Simulation summary

| formula | symmetry | system | functional | remark | electron band mass [m_e] |
|---|---|---|---|---|---|
| Zr2GeSiO8 | I-4 | - | GGA-PBEsol | - | 1.64 |
| MgCdZn₂O₄ | Pm | - | r2SCAN+D3(BJ) | - | 0.21 |
| α-bismuth triselenide | - | 2D sheet, 3 ML | r2SCAN+D3(BJ) | - | 0.12 |
| 2H-tin(IV) sulfide | - | - | PBE+D3(BJ) | - | 0.39 |
| InGaSe₃ | R3m | 2D sheet, 1L | PBE+D4 | - | 0.15 |
| Cs₂PbSnBrCl₅ | I4mm | - | r²SCAN | - | 0.27 |
| ScAlMgO₄ | R3m | - | DFT-LDA | - | 0.43 |
| GeSb2S2Te2 | R3m | - | DFT-LDA | doubtful: the gap is so narrow that the bands may be inverted | 0.09 |
| ScGe2SbSe5 | P3m1 | - | rev-vdW-DF2 | doubtful | 0.58 |
| Al₄As₃P | P4̄3m | - | PBEsol+D3(BJ) | - | 0.29 |
| SnGeSi₂O₈ | P1 | - | PBEsol+D3 | - | 0.69 |
| NaLiTa2O6 | Cmmm | - | GGA-PBEsol | - | 0.42 |
| HfZrW₂N₄O₄ | Cm | - | GGA-PBEsol | doubtful: the differences between the cells may be largely numerical noise or rounding | 0.62 |
| beta-gallium(II) selenide | P6₃/mmc | 2D sheet, 3 ML | DFT-LDA | - | 0.13 |
| CuAg₂TeS₃Cl | Cm | - | GGA-PBE | doubtful | 0.29 |
| ScSbSe₂Te | R3m | - | PBE+D3(BJ) | - | 0.56 |